Calculated properties

1. lutetium-doped wurtzite GaN (4.17% of cation sites), zero external stress, random alloy modelled by one Ga$_{46}$Lu$_{2}$N$_{48}$ SQS: DFT-LDA (remark: the same calculation in r2SCAN+rVV10 missed its lab check) high-frequency dielectric constant perpendicular to the c axis 5.74, ε$_{zz}$^∞ (z ∥ c) 5.91